Simulation summary

With r2SCAN+SOC, we obtain for Pd3Cu3In2 in Pmmm a density of states within about 0.4 eV of the Fermi energy of 0.308 states/eV per atom. Calculations on Pd2Pt9Zn in P4/mmm, No. 123 with r2SCAN+SOC yield a density of states within about 0.4 eV of the Fermi energy of 1.089 states/eV per atom. Calculations on Au2GaSrZn in I-4m2, No. 119 with HSE06 yield a density of states within about 0.4 eV of the Fermi energy of 0.408 states/eV per atom. With WC, we obtain for CoMn4NiPd2 in I4/mmm, No. 139 a density of states within about 0.4 eV of the Fermi energy of 0.583 states/eV per atom, a spin polarization near E_F of -3.71 % and a maximum site-projected spin moment of 3.578 μ_B. Calculations on a neutral Mg vacancy (9-fold site) in BaMg5Ga2 in Immm (32-atom cell) with HSE06 yield a density of states within about 0.4 eV of the Fermi energy of 0.373 states/eV per atom. With vdW-DF2, we obtain for Sr substituting for Ba in BaZnGa in P63/mmc (1 in 8) a density of states within about 0.4 eV of the Fermi energy of 0.841 states/eV per atom. Calculations on a sheet of ZrSnTeS3 with LDA yield a density of states within about 0.4 eV of the Fermi energy of 0.183 states/eV per atom. Calculations on Ge3Si3Ta2W in C2, No. 5 with r2SCAN+rVV10 yield a density of states within about 0.4 eV of the Fermi energy of 0.273 states/eV per atom. With HSE06, we obtain for an As substitutional on N in InNZr2 in P63/mmc, No. 194 (1 of 8 replaced) a density of states within about 0.4 eV of the Fermi energy of 0.325 states/eV per atom. With PBEsol, we obtain for a neutral Hf vacancy (site 4 of 5) in Hf12ZrAl3 in P4/mmm (32-atom cell) a density of states within about 0.4 eV of the Fermi energy of 0.994 states/eV per atom. With PBEsol, we obtain for a Sn substitutional on Ta in Heusler AlCo2Ta (1 of 8 replaced) a density of states within about 0.4 eV of the Fermi energy of 0.592 states/eV per atom, a spin polarization near E_F of -6.11 %, a net magnetic moment of the simulation cell (spin only) of 13.75 μ_B and a maximum site-projected spin moment of 0.964 μ_B. With HISS, we obtain for the neutral Zr vacancy in Al3CuNiPdZr3 in P-6, No. 174 (simulation box of 27 atoms) a density of states within about 0.4 eV of the Fermi energy of 0.467 states/eV per atom. Calculations on a neutral Sr self-interstitial in Rh4Si3Sr in P4/mmm, No. 123 (simulation box of 32 atoms) with r2SCAN+rVV10+SOC yield a density of states within about 0.4 eV of the Fermi energy of 0.394 states/eV per atom. With MGGAC, we obtain for the neutral Bi vacancy (site 2 of 2) in AsBi3Se2 in C2/c, No. 15 (simulation box of 36 atoms) (remark: doubtful: the cells may differ in a second way, such as a distortion that only some of them made, so their differences needn't come from the stated change) a density of states within about 0.4 eV of the Fermi energy of 0.350 states/eV per atom. Calculations on a Cu substitutional on Au in Heusler Au2InZr (1 of 16 replaced) with r2SCAN yield a density of states within about 0.4 eV of the Fermi energy of 0.332 states/eV per atom. Calculations on Ge substituting for Ni in NiB in Cmcm (1 in 12) with LDA yield a density of states within about 0.4 eV of the Fermi energy of 0.433 states/eV per atom.